Formula; Case; Method; Remark; Result
HCl on fluorinated α-Al₂O₃(0001) with 15.3 bridging F/nm²; 0.73 intact molecules per nm²; r²SCAN+rVV10; not checked against measurements; adsorbate binding energy E_b (more negative = stronger binding) -0.15 eV
Si₀.₅Ge₀.₅(100)-(2×1) with H-capped dimers (one H per dimer atom) and adsorbed WCl₆; 0.82 intact molecules per nm²; HSE06-D3//r²SCAN+rVV10; "not checked against measurements; the gap nearly closes, so it's sensitive to the cell and method; one random arrangement of the alloy"; adsorbate binding energy E_b (more negative = stronger binding) -0.82 eV
HfCl₄ adsorbed on amorphous SiO₂ (F: 4.1 nm⁻²); 0.69 intact molecules per nm²; RPBE-D3//r²SCAN+rVV10; "not checked against measurements; one small patch, and a learned potential made the glass; the surface is metastable, as it has a lower form"; adsorbate binding energy E_b (more negative = stronger binding) -0.45 eV
Ti(OMe)4 adsorbed on bare C54-TiSi2(001); 0.64 intact molecules per nm²; r²SCAN+rVV10; "not checked against measurements; the thin slab distorts; counts from the monomer, though the vapour can be largely dimers; the surface is metastable, as it has a lower form; a bond of the surface opens"; adsorbate binding energy E_b (more negative = stronger binding) -3.87 eV
CO₂ adsorbed on the bare (0001) facet of Ru; 0.99 intact molecules per nm²; vdW-DF2; the same calculation in r2SCAN+rVV10 missed its lab check; adsorbate binding energy E_b (more negative = stronger binding) 0.13 eV
NO + bare TiN(111) (Ti-terminated) system; 1.08 intact molecules per nm²; vdW-DF2; "the same calculation in r2SCAN+rVV10 missed its lab check; the program warned about an electronic state"; adsorbate binding energy E_b (more negative = stronger binding) -5.07 eV
OH adsorbed on the bare (110) facet of Mo; 0.89 intact molecules per nm²; vdW-DF2; the same calculation in r2SCAN+rVV10 missed its lab check; adsorbate binding energy E_b (more negative = stronger binding) -4.09 eV
GaEt3 adsorbed on amorphous HfO2 with 6.7 OH per nm²; 0.84 intact molecules per nm²; ωB97M-V//r²SCAN+rVV10; "not checked against measurements; one small patch, and a learned potential made the glass"; adsorbate binding energy E_b (more negative = stronger binding) -1.47 eV
HNEtMe adsorbed on Si(100)-(2×1), with one H on each dimer atom; 0.85 intact molecules per nm²; rev-vdW-DF2//r²SCAN+rVV10; not checked against measurements; adsorbate binding energy E_b (more negative = stronger binding) -0.32 eV
TiBr4 adsorbed on β-Si3N4(0001) with 6.0 NH2 and 6.0 NH per nm²; coverage 0.67 per nm², intact; HSE06-D3//r²SCAN+rVV10; not checked against measurements; adsorbate binding energy E_b (more negative = stronger binding) -1.22 eV
MeNH2 adsorbed on hydroxylated anatase TiO2(001), with 4.7 terminal OH per nm²; 0.78 intact molecules per nm²; r²SCAN+rVV10; "not checked against measurements; the real surface's reconstruction is left out; at best metastable, as a reacted form is lower in r2SCAN+rVV10"; adsorbate binding energy E_b (more negative = stronger binding) -1.09 eV
HF adsorbate on (2×1)-reconstructed diamond(100) terminated by one H per surface dimer atom; 0.99 intact molecules per nm²; RPA@PBEsol//r²SCAN+rVV10; not checked against measurements; adsorbate binding energy E_b (more negative = stronger binding) -0.03 eV
adsorbed Br₂ on unpassivated Ge(100) with a p(2×2) buckled-dimer reconstruction; 0.78 intact molecules per nm²; RPBE-D3//r²SCAN+rVV10; "the same calculation in r2SCAN+rVV10 missed its lab check; the gap nearly closes, so it's sensitive to the cell and method; at best metastable, as a reacted form is lower in r2SCAN+rVV10"; adsorbate binding energy E_b (more negative = stronger binding) -0.89 eV
Si₂H₆ adsorbed on Cl-precovered Rh(111) with 4.0 Cl atoms per nm²; slab cell with a surface area of 1.01 nm²; optB88-vdW//rev-vdW-DF2; "the same calculation in rev-vdW-DF2 missed its lab check on clean surfaces; it may split as it lands"; adsorption energy ΔE_ads (exothermic negative) -0.74 eV